DFT results

Formula, Space group, System, Functional, Remark, Result, measured
hcp cobalt metal, -, -0.8% uniaxial strain along [1-100], HISS, -, calculated band gap 0.0 eV, "unstrained Co (P63/mmc): band gap 0 eV (a metal, no gap)"
HfSiO4, Cmmm, -, PBEsol, -, hole mass (harmonic mean over directions) 1.650 m_e, -
Rb3TcH6, Fm-3m, -, TPSS, -, calculated band gap 0.0 eV, -
V2NbIr3, P4/mmm, -, TM, -, density of states within about 0.2 eV of the Fermi level 1.016 states/eV per atom, -
Ga2Al4P3As3, "P3m1, no. 156", -, PBEsol, -, lowest optical phonon at the zone centre (negative if imaginary) 44.06 cm⁻¹, -
ErTi2Ga4, "I4/mmm, no. 139", "+1.5% biaxial strain in the (001) plane, other dimensions held", PBEsol, "doubtful: a control may not isolate what it is meant to, or may not be quite as described", "energy relative to the unstrained cell 7.301 meV/atom; mean in-plane stress, positive in tension 3.787 GPa", -
ditantalum boride (Ta2B), "I4/mcm, no. 140", -, LDA, doubtful: it includes the strain energy of another functional's geometry, formation energy -0.5 eV/atom, -
21H-carborundum, "P3m1, no. 156", -, AM05, -, calculated smallest direct gap 2.612 eV, "SiC (3C, F-43m): smallest direct gap 6.0 eV (298 K)"
LaCuO3, R-3c, "+1% biaxial strain in the (0001) plane, other dimensions held", TASK, -, density of states within about 0.2 eV of the Fermi level 0.251 states/eV per atom, -
Tl2Cu2HfSe4, "C2/m, no. 12", -, SevenNet-0 (machine-learned potential), -, bulk modulus 20 GPa, -
AgCuInGaSe4, "I-4, no. 82", +1% biaxial strain in the (100) plane, HSE06, -, volume 25 Å³/atom, -
ilmenite-type calcium tin oxide, -, +0.75% shear strain between [1-100] and [11-20], SevenNet-0 (machine-learned potential), -, energy relative to the unstrained cell 0.131 meV/atom; shear stress 0.404 GPa, -
Y2TiPd6, "P6/mmm, no. 191", on the lattice of Y2TiCu6, PBEsol, -, mean distance to the nearest neighbour 2.562 Å; mean distance from the Pd site to its 11 nearest neighbours 2.797 Å, -
tin ditelluride (SnTe2), "Pa-3, no. 205", started as Pbca, r2SCAN+rVV10, -, energy relative to the pyrite structure 0.000 meV/atom, -
Cs2IrCl2Br4, "I4/mmm, no. 139", -, HSE06, -, largest spin moment on one atom 0.720 μB, -
LaCoGe, "P4/nmm, no. 129", -, HSE06, -, calculated band gap 0.0 eV, -